Simulation summary

Calculations on a Zn atom (bonded to 4 O; 3.92 Å from the defect) at interstitial H (charge -1; as a hydroxyl; nearest metals Zn at 2.3 Å, Zn at 2.4 Å, In at 2.5 Å, Zn at 2.8 Å and Zn at 3.1 Å) in amorphous In-Ga-Zn-O (In:Ga:Zn = 1:1:2) with r2SCAN (remark: such values missed their lab check; a learned potential made the glass; metals trap two of the electrons, and in HSE06 such forms are almost never as stable as charge +1; the sign means little, as η is near 1) yield a ⁶⁷Zn quadrupolar coupling constant C_Q of -16.9 MHz and an electric-field-gradient (EFG) asymmetry η of 0.90.